BaSrMgSe3 (Pnma), at 300 K / r2SCAN+rVV10 / median mean free path of heat-carrying phonons 17 nm / median v_g (heat carriers) 1.9 km/s / median lifetime of the phonons responsible for heat conduction 8.8 ps
ordered Ba0.2Sr0.8S (Immm), T = 300 K / r2SCAN+rVV10 / median mean free path of heat-carrying phonons 52 nm / median v_g (heat carriers) 2.4 km/s / median lifetime of the phonons responsible for heat conduction 18 ps
AlIrHfMg (F-43m), T = 300 K / DFT-r2SCAN / median mean free path of heat-carrying phonons 35 nm / median v_g (heat carriers) 2.3 km/s / median lifetime of the phonons responsible for heat conduction 16 ps
MgCr2O4 (Fd-3m), at 300 K / r2SCAN+U / median mean free path of heat-carrying phonons 250 nm / median v_g (heat carriers) 4.4 km/s / median lifetime of the phonons responsible for heat conduction 42 ps
ordered AgGa0.5Al0.5O2 (I-4), T = 300 K / DFT-r2SCAN / median mean free path of heat-carrying phonons 1.9 nm / median v_g (heat carriers) 1.7 km/s / median lifetime of the phonons responsible for heat conduction 1.5 ps
Cd2SiO4 (Fddd), at 600 K / DFT-r2SCAN / median mean free path of heat-carrying phonons 12 nm / median v_g (heat carriers) 2.5 km/s / median lifetime of the phonons responsible for heat conduction 4.1 ps
Al2Ge2O7 (C2/c), at 600 K / DFT-r2SCAN / median mean free path of heat-carrying phonons 47 nm / median v_g (heat carriers) 3.6 km/s / median lifetime of the phonons responsible for heat conduction 11 ps
Bi2MnF12 (P1), at 300 K / r2SCAN+U / median mean free path of heat-carrying phonons 7.9 nm / median v_g (heat carriers) 1.7 km/s / median lifetime of the phonons responsible for heat conduction 4.0 ps
hexagonal InFeO3, T = 300 K / r2SCAN+U / median mean free path of heat-carrying phonons 75 nm / median v_g (heat carriers) 3.4 km/s / median lifetime of the phonons responsible for heat conduction 17 ps
K2Na4Be2O5 (P42/mnm), at 300 K / DFT-r2SCAN / median mean free path of heat-carrying phonons 22 nm / median v_g (heat carriers) 3.2 km/s / median lifetime of the phonons responsible for heat conduction 5.9 ps
WOBr4 (I4), at 600 K / r2SCAN+rVV10 / median mean free path of heat-carrying phonons 4.6 nm / median v_g (heat carriers) 2.9 km/s / median lifetime of the phonons responsible for heat conduction 2.0 ps
Zn2SiF8 (C2/m), T = 300 K / DFT-r2SCAN / median mean free path of heat-carrying phonons 16 nm / median v_g (heat carriers) 2.5 km/s / median lifetime of the phonons responsible for heat conduction 4.3 ps
GaBa2AsO (P2_1/m), T = 300 K / r2SCAN+rVV10 / median mean free path of heat-carrying phonons 13 nm / median v_g (heat carriers) 1.8 km/s / median lifetime of the phonons responsible for heat conduction 6.3 ps
L21 FeCo2Si, T = 600 K / DFT-r2SCAN / median mean free path of heat-carrying phonons 12 nm / median v_g (heat carriers) 3.3 km/s / median lifetime of the phonons responsible for heat conduction 4.2 ps
NaInO2 (sodium indate) (R-3m), T = 600 K / DFT-r2SCAN / median mean free path of heat-carrying phonons 12 nm / median v_g (heat carriers) 3.3 km/s / median lifetime of the phonons responsible for heat conduction 3.4 ps
ZrPdBa2O6 (Fm-3m), T = 300 K / DFT-r2SCAN / median mean free path of heat-carrying phonons 51 nm / median v_g (heat carriers) 3.2 km/s / median lifetime of the phonons responsible for heat conduction 12 ps